Crystal & Case & Theory & Remark & Result \\
\hline
polar orthorhombic (Pca21) HfO2 with Ba on 6.25% of the cation sites and compensating vacancies on 3.12% of the O sites & (001) film at +2% biaxial strain, one quasi-random Hf30Ba2O62 cell, single domain, axis 1 the long one and 3 along the polarization as counted from fluorite & r2SCAN+rVV10 & not checked against measurements & clamped-film piezoelectric coefficient d33,f along the film normal -6.81 pm/V \\
Cu segregated at the Σ5 (310)[001] symmetric tilt grain boundary in fcc Al & minimum-energy interstitial configuration, one solute per 1.01 nm² & r²SCAN & this method missed its lab check & energy change on moving the solute from a substitutional site in bulk Al to the segregation site -0.45 eV \\
amorphous HfO2 surface with an OH density of 6.7 nm⁻² & reaction O-H* + HfCp(NMe2)3 → O-Hf(C5H5)(NMe2)2* + HNMe2 (HfCp(NMe2)3 = (cyclopentadienyl)tris(dimethylamido)hafnium) at a full inhibitor layer of butyl(dimethylamino)dimethylsilane (bound by SiMe2(nBu)(NMe2) + H* → SiC6H15* + C2H7N; 2.5 per nm²), surface cell area 1.19 nm², p = 10 Pa & transition-state theory on optB88-vdW//r2SCAN+rVV10 & not checked against measurements; from a constrained structure, not a true saddle; one patch of a glass that a learned potential made; with estimated vibrations & log10 of the first-order rate constant for reaction of the adsorbed species, in s⁻¹, at 250 °C -53.5 \\
HfCp2Cl2 adsorbed on bare RuO2(110) & undissociated, 0.85 molecules/nm² & r2SCAN+rVV10 & this method missed its lab check; the slab's magnetism is unchecked; the slab's magnetism is probably much exaggerated; at best metastable, as a reacted form is lower in r2SCAN+rVV10 & E_slab+ads − E_slab − E_ads,free -2.18 eV \\